compound	symmetry	system	experimental value	functional	remark	result
TaNbN₂	Pbcm	2/2 superlattice	-	PET-OMat-S (machine-learned potential)	-	shear modulus (Hill average) 177.2 GPa; Young's modulus (Hill average) 452.1 GPa; Poisson's ratio (Hill average) 0.276; longitudinal speed of sound in a polycrystal 7.038 km/s; transverse speed of sound in a polycrystal 3.915 km/s; elastic Debye temperature 586.5 K
Sr2AlInSn3	C2/m	2 + 2 superlattice	-	SevenNet-l3i5 (machine-learned potential)	-	shear modulus (Hill average) 10.28 GPa; Young's modulus (Hill average) 27.93 GPa; Poisson's ratio (Hill average) 0.359; longitudinal speed of sound in a polycrystal 2.940 km/s; transverse speed of sound in a polycrystal 1.379 km/s; elastic Debye temperature 149.5 K
Zr2Ta2FeCo	P4212	1 + 1 superlattice	-	MACE-MPA-0 (machine-learned potential)	-	shear modulus (Hill average) 43.82 GPa; Young's modulus (Hill average) 121.0 GPa; Poisson's ratio (Hill average) 0.381; longitudinal speed of sound in a polycrystal 4.597 km/s; transverse speed of sound in a polycrystal 2.015 km/s; elastic Debye temperature 263.9 K
Cs2MoI3Br3	P3m1	1 + 1 superlattice	-	PET-OMat-S (machine-learned potential)	-	shear modulus (Hill average) 2.25 GPa; Young's modulus (Hill average) 6.01 GPa; highest zone-centre vibration of the computed cell 204.4 cm⁻¹; Poisson's ratio (Hill average) 0.337; longitudinal speed of sound in a polycrystal 1.473 km/s; transverse speed of sound in a polycrystal 0.731 km/s
Co₄Ni₄N	I4/mmm	1/1 superlattice	-	SevenNet-l3i5 (machine-learned potential)	-	shear modulus (Hill average) 93.32 GPa; Young's modulus (Hill average) 253.6 GPa; highest zone-centre vibration of the computed cell 683.4 cm⁻¹; Poisson's ratio (Hill average) 0.358; longitudinal speed of sound in a polycrystal 7.006 km/s; transverse speed of sound in a polycrystal 3.290 km/s
FeCo₃Ga₂	Cmmm	-	-	PET-OMat-S (machine-learned potential)	-	shear modulus (Hill average) 72.15 GPa; Young's modulus (Hill average) 189.3 GPa; highest zone-centre vibration of the computed cell 271.9 cm⁻¹; Poisson's ratio (Hill average) 0.312; longitudinal speed of sound in a polycrystal 5.510 km/s; transverse speed of sound in a polycrystal 2.880 km/s
orthorhombic SiS₂	-	-	-	HSE06+D3	-	shear modulus (Hill average) 6.94 GPa; Young's modulus (Hill average) 17.72 GPa; Poisson's ratio (Hill average) 0.277
NbPt3	I4/mmm	-	-	MACE-MPA-0 (machine-learned potential)	-	shear modulus (Hill average) 114.7 GPa; Young's modulus (Hill average) 302.1 GPa; elastic constant C11 383.4 GPa; elastic constant C12 228.9 GPa; elastic constant C13 213.7 GPa; elastic constant C33 389.5 GPa
Hf₂Ni₈AgHg	Pmn2₁	2/2 superlattice	-	PET-OMat-S (machine-learned potential)	-	shear modulus (Hill average) 81.53 GPa; Young's modulus (Hill average) 211.7 GPa; Poisson's ratio (Hill average) 0.298; longitudinal speed of sound in a polycrystal 4.904 km/s; transverse speed of sound in a polycrystal 2.630 km/s; elastic Debye temperature 368.8 K
BaCa₂Zn₂CdIn	R3m	1/1 superlattice	-	PET-MAD-S 1.6 (machine-learned potential)	-	shear modulus (Hill average) 15.98 GPa; Young's modulus (Hill average) 40.81 GPa; highest zone-centre vibration of the computed cell 176.7 cm⁻¹; Poisson's ratio (Hill average) 0.277; longitudinal speed of sound in a polycrystal 3.376 km/s; transverse speed of sound in a polycrystal 1.875 km/s
NaAlTe₂	P3̄m1	-	-	MACE-MPA-0 (machine-learned potential)	-	shear modulus (Hill average) 17.84 GPa; Young's modulus (Hill average) 45.16 GPa; elastic constant C11 68.84 GPa; elastic constant C12 27.40 GPa; elastic constant C13 13.73 GPa; elastic constant C33 49.36 GPa
Nb₂CoIrSi₂	P4̄m2	2/2 superlattice	-	r²SCAN	-	shear modulus (Hill average) 101.6 GPa; Young's modulus (Hill average) 262.6 GPa; Poisson's ratio (Hill average) 0.293; longitudinal speed of sound in a polycrystal 6.373 km/s; transverse speed of sound in a polycrystal 3.449 km/s; elastic Debye temperature 454.9 K
La₂FeRuGe₂	P4̄m2	1/1 superlattice	-	MACE-MPA-0 (machine-learned potential)	-	shear modulus (Hill average) 33.72 GPa; Young's modulus (Hill average) 83.48 GPa; highest zone-centre vibration of the computed cell 217.2 cm⁻¹; Poisson's ratio (Hill average) 0.238; longitudinal speed of sound in a polycrystal 3.655 km/s; transverse speed of sound in a polycrystal 2.144 km/s
Sr₂MgGa₇	P4̄m2	-	-	PET-OMat-S (machine-learned potential)	-	shear modulus (Hill average) 27.53 GPa; Young's modulus (Hill average) 68.39 GPa; elastic constant C11 73.85 GPa; elastic constant C12 32.03 GPa; elastic constant C13 24.03 GPa; elastic constant C33 90.25 GPa
MoCo3Ni4	I4/mmm	-	-	PET-OMat-S (machine-learned potential)	-	shear modulus (Hill average) 98.85 GPa; Young's modulus (Hill average) 256.5 GPa; elastic constant C11 297.8 GPa; elastic constant C12 184.1 GPa; elastic constant C13 160.3 GPa; elastic constant C33 294.6 GPa
CoPdSi₂	P2₁/m	1/1 superlattice	-	MACE-MPA-0 (machine-learned potential)	-	shear modulus (Hill average) 67.92 GPa; Young's modulus (Hill average) 179.1 GPa; highest zone-centre vibration of the computed cell 353.4 cm⁻¹; Poisson's ratio (Hill average) 0.318; longitudinal speed of sound in a polycrystal 6.032 km/s; transverse speed of sound in a polycrystal 3.115 km/s
VAgAu	Cm	1/1 superlattice	-	PET-OMAD-S (machine-learned potential)	-	shear modulus (Hill average) 57.51 GPa; Young's modulus (Hill average) 151.3 GPa; highest zone-centre vibration of the computed cell 257.5 cm⁻¹; Poisson's ratio (Hill average) 0.316; longitudinal speed of sound in a polycrystal 4.108 km/s; transverse speed of sound in a polycrystal 2.132 km/s
anatase-type ZrO2	I41/amd	-	ZrO2 (baddeleyite, P21/c): shear modulus = 97 GPa; ZrO2 (phase not stated): Young's modulus = 190 GPa (298 K)	PBEsol	-	shear modulus (Hill average) 36.84 GPa; Young's modulus (Hill average) 103.6 GPa; elastic constant C11 332.6 GPa; elastic constant C12 108.2 GPa; elastic constant C13 143.3 GPa; elastic constant C33 219.2 GPa
Sb₃Te₂	R3̄m	-	-	PET-OMat-S (machine-learned potential)	doubtful: it relaxed to a cell whose proportions differ from the given one's by over 8%	shear modulus (Hill average) 11.63 GPa; Young's modulus (Hill average) 31.63 GPa; elastic constant C11 60.11 GPa; elastic constant C12 24.44 GPa; elastic constant C13 29.35 GPa; elastic constant C33 52.34 GPa
InGaAs₂	P3m1	3/3 superlattice	-	r²SCAN	-	shear modulus (Hill average) 34.62 GPa; Young's modulus (Hill average) 87.87 GPa; Poisson's ratio (Hill average) 0.269; Vickers hardness (empirical estimate) 5.228 GPa; longitudinal speed of sound in a polycrystal 4.495 km/s; transverse speed of sound in a polycrystal 2.527 km/s
LaCoInGaBi	Pmmm	1/1 superlattice	-	PET-OMat-S (machine-learned potential)	-	shear modulus (Hill average) 26.37 GPa; Young's modulus (Hill average) 69.13 GPa; highest zone-centre vibration of the computed cell 301.7 cm⁻¹; Poisson's ratio (Hill average) 0.311; longitudinal speed of sound in a polycrystal 3.472 km/s; transverse speed of sound in a polycrystal 1.820 km/s
Zr2Ti2IrCu	Pmm2	2 + 2 superlattice	-	MACE-MPA-0 (machine-learned potential)	-	shear modulus (Hill average) 34.80 GPa; Young's modulus (Hill average) 95.75 GPa; Poisson's ratio (Hill average) 0.376; longitudinal speed of sound in a polycrystal 4.557 km/s; transverse speed of sound in a polycrystal 2.034 km/s; elastic Debye temperature 262.9 K
LaSc₃As₂P₂	Cmmm	1/1 superlattice	-	MACE-MPA-0 (machine-learned potential)	-	shear modulus (Hill average) 52.02 GPa; Young's modulus (Hill average) 129.0 GPa; highest zone-centre vibration of the computed cell 299.6 cm⁻¹; Poisson's ratio (Hill average) 0.240; longitudinal speed of sound in a polycrystal 5.740 km/s; transverse speed of sound in a polycrystal 3.358 km/s
Co₄Rh	I4/m	-	-	PET-OMat-S (machine-learned potential)	-	shear modulus (Hill average) 83.18 GPa; Young's modulus (Hill average) 208.8 GPa; elastic constant C11 232.6 GPa; elastic constant C12 82.18 GPa; elastic constant C13 112.7 GPa; elastic constant C33 199.4 GPa
ScInSe₂	R3m	-	-	PET-OMat-S (machine-learned potential)	-	shear modulus (Hill average) 21.19 GPa; Young's modulus (Hill average) 54.18 GPa; elastic constant C11 68.05 GPa; elastic constant C12 23.89 GPa; elastic constant C13 25.23 GPa; elastic constant C33 84.48 GPa
MgMnW2O8	P-1	2 + 2 superlattice	-	PET-OMat-S (machine-learned potential)	not the ground state	shear modulus (Hill average) 62.39 GPa; Young's modulus (Hill average) 161.1 GPa; Poisson's ratio (Hill average) 0.291; longitudinal speed of sound in a polycrystal 5.610 km/s; transverse speed of sound in a polycrystal 3.045 km/s; elastic Debye temperature 444.0 K
HfTiIr₂	Pmma	2/2 superlattice	-	SevenNet-l3i5 (machine-learned potential)	-	shear modulus (Hill average) 50.26 GPa; Young's modulus (Hill average) 140.1 GPa; Poisson's ratio (Hill average) 0.394; longitudinal speed of sound in a polycrystal 4.310 km/s; transverse speed of sound in a polycrystal 1.804 km/s; elastic Debye temperature 239.0 K
Gd₂VAsO₈	Pmma	2/2 superlattice	-	PET-OMat-S (machine-learned potential)	-	shear modulus (Hill average) 47.03 GPa; Young's modulus (Hill average) 124.3 GPa; Poisson's ratio (Hill average) 0.322; longitudinal speed of sound in a polycrystal 5.673 km/s; transverse speed of sound in a polycrystal 2.909 km/s; elastic Debye temperature 401.1 K
MnFeCo	Cmme	2 + 2 superlattice	-	PET-OMat-S (machine-learned potential)	-	shear modulus (Hill average) 78.34 GPa; Young's modulus (Hill average) 196.3 GPa; Poisson's ratio (Hill average) 0.253; longitudinal speed of sound in a polycrystal 5.365 km/s; transverse speed of sound in a polycrystal 3.084 km/s; elastic Debye temperature 453.0 K
Co₈FeAg	P2/c	2/2 superlattice	-	EAM (force field)	-	shear modulus (Hill average) 50.16 GPa; Young's modulus (Hill average) 136.0 GPa; Poisson's ratio (Hill average) 0.355; longitudinal speed of sound in a polycrystal 5.025 km/s; transverse speed of sound in a polycrystal 2.381 km/s; elastic Debye temperature 349.2 K
Zn₂In₂As₂SeS	Pm	1/1 superlattice	-	SevenNet-0 (machine-learned potential)	-	shear modulus (Hill average) 17.28 GPa; Young's modulus (Hill average) 45.99 GPa; Poisson's ratio (Hill average) 0.331; longitudinal speed of sound in a polycrystal 3.722 km/s; transverse speed of sound in a polycrystal 1.872 km/s; elastic Debye temperature 210.6 K
PbSi5	P21/m	-	-	PET-OMat-S (machine-learned potential)	-	shear modulus (Hill average) 41.62 GPa; Young's modulus (Hill average) 103.8 GPa; highest zone-centre vibration of the computed cell 491.0 cm⁻¹; Poisson's ratio (Hill average) 0.247; longitudinal speed of sound in a polycrystal 5.469 km/s; transverse speed of sound in a polycrystal 3.171 km/s